DFT results

Compound  Symmetry  Case  Functional  Remark  Result  measured
intermetallic LiGa3  Pm-3m, cubic  Hf(Li) center, on 1 of 8 sublattice sites  MS2  -  electronic DOS in a window of about ±0.4 eV centered on the Fermi energy 0.341 states/eV per atom  -
Zn3SSe2  Cmc21, orthorhombic  (100) face, 5.9 Å thick film  rSCAN  -  ionization energy 6.40 eV  -
yttrium monochloride  -  atomically thin sheet  DFT (r2SCAN)  -  electronic DOS in a window of about ±0.4 eV centered on the Fermi energy 1.111 states/eV per atom  -
ordered Zr0.5Ti0.5Si2  P21/m, monoclinic  (010) face, 5.4 Å thick film  DFT-PBE  -  electronic DOS in a window of about ±0.2 eV centered on the Fermi energy 0.533 states/eV per atom  -
K2HfCl6  Fm-3m  -  DFT (LDA)  doubtful: it includes the strain energy of another functional's geometry  formation energy -2.11 eV atom⁻¹  formation enthalpy = -1957 kJ/mol (298 K)
ZrTiS4  P21/m  (010) surface, 3.7 Å film  DFT (r2SCAN)  -  ionization energy 6.61 eV  -
orthorhombic chromium monoboride  -  (001) face, 21.7 Å thick film  DFT-PBEsol  -  net magnetization 0.08 Bohr magnetons per atom  -
Pb6Zn2S3Se5  Pm, monoclinic  neutral Pb(S) center (next to 3 Pb), 32-site supercell, all Δμ = 0 relative to the elemental phases  vdW-DF-cx  doubtful: it includes the strain energy of another functional's geometry  ΔE_f 3.49 eV  -